With PBEsol, we obtain for HfAg5 (P-62m) a K_0 of 128 GPa.